Simulation summary

According to HSE06 hybrid DFT, BeB₂C₂ (Pm, monoclinic) has a theoretical E_gap of 2.35 eV.

According to r2SCANh, Lu₃Hf₄Nb₃O₂₀ (P1̄, triclinic) has a theoretical E_gap of 4.99 eV.

According to HSE06 hybrid DFT, ZrPCl (Pmmn) has a theoretical E_gap of 0.75 eV.

At the rev-vdW-DF2 level, LuOF (R3̄m, rhombohedral) shows a theoretical E_gap of 4.50 eV.

At the HSE06 hybrid DFT level, Li₂CaThSe₄ (Pm, monoclinic) shows a theoretical E_gap of 2.97 eV.

At the r2SCAN+rVV10 level, GdWO₄Br (P1̄, triclinic) shows a theoretical E_gap of 2.83 eV.

At the vdW-DF3-opt2 level, HgPdI₃ (P1̄, triclinic) shows a theoretical E_gap of 0.39 eV.

According to r2SCAN+U+rVV10, LiMnO₂ (Pnnm, orthorhombic) has a theoretical E_gap of 2.03 eV.

According to HSE06 hybrid DFT, Cs₂NaAuF₆ (P4/mmm, tetragonal) has a theoretical E_gap of 1.94 eV.

At the an optimally tuned hybrid with spin-orbit coupling level, LiLa₂AsO₆ (R3̄, rhombohedral) shows a theoretical E_gap of 6.49 eV.

According to r2SCAN meta-GGA, CsGaS₂-mC16 (C2/c, monoclinic) has a theoretical E_gap of 3.76 eV.

At the HSEsol level, Rb₂MgHfS₄ (C2, monoclinic) shows a theoretical E_gap of 4.06 eV.